Simulation summary

1. cubic cadmium(II) telluride, O-for-Te substitution, μi = μi(pure element) for every species: rev-vdW-DF2 with HSE06 band edges (remark: not checked against measurements) defect formation energy at mid-gap -0.66 eV, equilibrium charge state for a mid-gap Fermi level 0.00 e
2. Ge4Se3S [P-1], Na on Ge's site, an ordered alloy, on the 2i site with 1 S + 2 Se neighbours at a mean 2.53 Å, with the pure elements as reservoirs: HSE06 (remark: not checked against measurements) defect formation energy at mid-gap -1.67 eV, equilibrium charge state for a mid-gap Fermi level -1 e, formation energy at the VBM for charge state -1 -0.94 eV
3. zinc-blende gallium(III) antimonide [F-43m], vanadium-for-Ga substitution, μi = μi(pure element) for every species: rev-vdW-DF2 with HSE06 band edges (remark: an unsure finite-size correction; not checked against measurements) defect formation energy at mid-gap 1.65 eV, equilibrium charge state for a mid-gap Fermi level 0.00 e
4. Bi3 Sb1 Te6 [R-3m], Si interstitial, atomically ordered alloy, each species in equilibrium with its pure elemental phase: rev-vdW-DF2 with HSE06 band edges (remark: a lower state may be missing; not checked against measurements) defect formation energy at mid-gap 1.41 eV, equilibrium charge state for a mid-gap Fermi level 2 e
5. ordered Mg0.5Zn0.5O [Pmc2_1], Au-for-Zn substitution, atomically ordered alloy, each species in equilibrium with its pure elemental phase: r²SCAN with HSE06 band edges (remark: not checked against measurements) defect formation energy at mid-gap 5.09 eV, equilibrium charge state for a mid-gap Fermi level 0.00 e
6. luzonite Ga0.75Al0.25As, Sb-for-Ga substitution, atomically ordered alloy, each species in equilibrium with its pure elemental phase: HSE06 (remark: not checked against measurements) defect formation energy at mid-gap 2.58 eV, equilibrium charge state for a mid-gap Fermi level 1 e, formation energy at the VBM for charge state +2 0.92 eV, formation energy at the VBM for charge state +1 1.74 eV, formation energy at the VBM for charge state 0 2.94 eV
7. lead(II) zirconate [Pbam], Ag interstitial, μi = μi(pure element) for every species: rev-vdW-DF2 with HSE06 band edges (remark: a lower state may be missing; not checked against measurements) defect formation energy at mid-gap 2.36 eV, equilibrium charge state for a mid-gap Fermi level 1 e
8. Bi1 Sb1 Te3 [P2/m], Hf-for-Sb substitution, atomically ordered alloy, each species in equilibrium with its pure elemental phase: r²SCAN+rVV10 with HSE06 band edges (remark: an unsure finite-size correction; not checked against measurements) defect formation energy at mid-gap -2.00 eV, equilibrium charge state for a mid-gap Fermi level 1 e
9. InAl7N8 [Cm], Sc on Al's site, an ordered alloy, on the 2a site with 4 N neighbours at a mean 1.91 Å, with the pure elements as reservoirs: r²SCAN with HSE06 band edges (remark: not checked against measurements) defect formation energy at mid-gap -0.18 eV, equilibrium charge state for a mid-gap Fermi level 0.00 e
10. ordered In0.25Al0.75P [P-43m], Co-for-In substitution, atomically ordered alloy, each species in equilibrium with its pure elemental phase: r²SCAN with HSE06 band edges (remark: not checked against measurements) defect formation energy at mid-gap 1.26 eV, equilibrium charge state for a mid-gap Fermi level -1 e
11. ordered Ga0.875Al0.125As [F-43m], Ba-for-Ga substitution, ordered-alloy host, defect on the 24g position with 4 As neighbours (mean distance 2.46 Å), pure elements as chemical-potential references, Δμ = 0: r²SCAN with HSE06 band edges (remark: not converged with the cell's size; not checked against measurements) defect formation energy at mid-gap 1.48 eV, equilibrium charge state for a mid-gap Fermi level -1 e
12. zirconium(IV) silicate [I4_1/amd], vanadium-for-Zr substitution, μi = μi(pure element) for every species: r²SCAN with HSE06 band edges (remark: not checked against measurements) defect formation energy at mid-gap 5.17 eV, equilibrium charge state for a mid-gap Fermi level -1 e
13. rhombohedral YOF [R-3m], Cd on Y's site, with the pure elements as reservoirs: HSE06 (remark: a hybrid suits this metal reservoir poorly; not checked against measurements) defect formation energy at mid-gap 7.03 eV, equilibrium charge state for a mid-gap Fermi level -1 e, formation energy at the VBM for charge state +1 7.57 eV, formation energy at the VBM for charge state -1 10.35 eV, formation energy at the VBM for charge state -3 22.69 eV, formation energy at the VBM for charge state -4 29.31 eV
14. ferroelectric LiTaO3 [R3c], interstitial W, with the pure elements as reservoirs: HSE06 (remark: a lower state may be missing; an unsure finite-size correction; the guest may have taken a host atom's site; a hybrid suits this metal reservoir poorly; not checked against measurements) defect formation energy at mid-gap -1.77 eV
15. ordered AlSb0.5As0.5 [P-4m2], C interstitial, atomically ordered alloy, each species in equilibrium with its pure elemental phase: rev-vdW-DF2 with HSE06 band edges (remark: a lower state may be missing; not checked against measurements) defect formation energy at mid-gap 3.56 eV, equilibrium charge state for a mid-gap Fermi level 0.00 e
16. cubic Sc2O3 [Ia-3], Na on Sc's site, on the 8a site with 6 O neighbours at a mean 2.12 Å, with the pure elements as reservoirs: HSE06 (remark: a hybrid suits this metal reservoir poorly; not checked against measurements) defect formation energy at mid-gap 6.41 eV, equilibrium charge state for a mid-gap Fermi level -2 e, formation energy at the VBM for charge state +2 8.51 eV, formation energy at the VBM for charge state +1 9.10 eV, formation energy at the VBM for charge state 0 9.71 eV, formation energy at the VBM for charge state -2 12.12 eV
17. ordered Mg0.5Zn0.5Se [P-4m2], Au-for-Zn substitution, atomically ordered alloy, each species in equilibrium with its pure elemental phase: HSE06 (remark: not checked against measurements) defect formation energy at mid-gap 2.38 eV, equilibrium charge state for a mid-gap Fermi level -1 e, formation energy at the VBM for charge state +1 2.52 eV, formation energy at the VBM for charge state 0 2.81 eV, formation energy at the VBM for charge state -1 3.85 eV
18. Aurivillius-phase strontium bismuth tantalum oxide [Cmc2_1], Al-for-Ta substitution, μi = μi(pure element) for every species: r²SCAN with HSE06 band edges (remark: not checked against measurements) defect formation energy at mid-gap 3.14 eV, equilibrium charge state for a mid-gap Fermi level -2 e
19. MgZn3Se4 [P-43m], Mo on Mg's site, an ordered alloy, with the pure elements as reservoirs: rev-vdW-DF2 with HSE06 band edges (remark: not checked against measurements) defect formation energy at mid-gap 4.40 eV, equilibrium charge state for a mid-gap Fermi level 2 e
20. ordered Ga0.125Al0.875N [Cm], Li-for-Al substitution, ordered-alloy cell, site 2a, N coordination number 4, mean distance to these N atoms 1.90 Å, with elemental reference states as the atomic chemical potentials: r²SCAN with HSE06 band edges (remark: a lower state may be missing; not checked against measurements) defect formation energy at mid-gap 4.11 eV, equilibrium charge state for a mid-gap Fermi level -2 e
21. ordered Ga0.5Al0.5Sb [P-4m2], In-for-Ga substitution, atomically ordered alloy, each species in equilibrium with its pure elemental phase: HSE06 (remark: not checked against measurements) defect formation energy at mid-gap 0.17 eV, equilibrium charge state for a mid-gap Fermi level 0.00 e, formation energy at the VBM for charge state 0 0.17 eV
22. Ge4SeS3 [P-1], interstitial O, an ordered alloy, with the pure elements as reservoirs: rev-vdW-DF2 with HSE06 band edges (remark: a lower state may be missing; not checked against measurements) defect formation energy at mid-gap -1.18 eV, equilibrium charge state for a mid-gap Fermi level 0.00 e
23. wurtzite beryllium monoxide [P6_3mc], W-for-Be substitution, μi = μi(pure element) for every species: rev-vdW-DF2 with HSE06 band edges (remark: not checked against measurements) defect formation energy at mid-gap 10.72 eV, equilibrium charge state for a mid-gap Fermi level 1 e
24. rhombohedral dibismuth triselenide, La-for-Bi substitution, μi = μi(pure element) for every species: r²SCAN+rVV10 with HSE06 band edges (remark: not checked against measurements) defect formation energy at mid-gap -4.26 eV, equilibrium charge state for a mid-gap Fermi level 0.00 e
25. rhombohedral diantimony tritelluride [R-3m], Br-for-Te substitution, 3a site, 6-fold coordinated by Sb, average neighbour distance 3.17 Å, with elemental reservoirs: r²SCAN+rVV10 with HSE06 band edges (remark: an unsure finite-size correction; not checked against measurements) defect formation energy at mid-gap -0.38 eV, equilibrium charge state for a mid-gap Fermi level 1 e
26. rhombohedral barium metatitanate, K-for-Ti substitution, μi = μi(pure element) for every species: HSE06 (remark: a hybrid suits this metal reservoir poorly; not checked against measurements) defect formation energy at mid-gap 8.77 eV, equilibrium charge state for a mid-gap Fermi level -3 e, formation energy at the VBM for charge state -1 12.12 eV, formation energy at the VBM for charge state -3 15.01 eV
27. α-As2Te3 [C2/m], Pb on As's site, on the 4i site with 3 Te neighbours at a mean 2.67 Å, with the pure elements as reservoirs: r²SCAN+rVV10 with HSE06 band edges (remark: not checked against measurements) defect formation energy at mid-gap -0.64 eV, equilibrium charge state for a mid-gap Fermi level -1 e
28. Al7BN8 [Cm], Ba on B's site, an ordered alloy, with the pure elements as reservoirs: HSE06 (remark: not converged with the cell's size; not checked against measurements) defect formation energy at mid-gap 1.84 eV, equilibrium charge state for a mid-gap Fermi level -1 e, formation energy at the VBM for charge state 0 3.56 eV, formation energy at the VBM for charge state -1 4.37 eV
29. ferroelectric LiNbO3 [R3c], Au on Nb's site, with the pure elements as reservoirs: rev-vdW-DF2 with HSE06 band edges (remark: not checked against measurements) defect formation energy at mid-gap 11.02 eV, equilibrium charge state for a mid-gap Fermi level 0.00 e
30. Zn4SeS3 [P-43m], Sb on S's site, an ordered alloy, with the pure elements as reservoirs: rev-vdW-DF2 with HSE06 band edges (remark: not checked against measurements) defect formation energy at mid-gap 3.16 eV, equilibrium charge state for a mid-gap Fermi level -1 e
31. ordered Ga0.75Al0.25P [P-43m], B-for-Al substitution, atomically ordered alloy, each species in equilibrium with its pure elemental phase: r²SCAN with HSE06 band edges (remark: not checked against measurements) defect formation energy at mid-gap 1.75 eV, equilibrium charge state for a mid-gap Fermi level 0.00 e
32. 4H-carborundum, As interstitial, μi = μi(pure element) for every species: rev-vdW-DF2 with HSE06 band edges (remark: a lower state may be missing; the guest may have taken a host atom's site; not checked against measurements) defect formation energy at mid-gap 9.49 eV, equilibrium charge state for a mid-gap Fermi level 1 e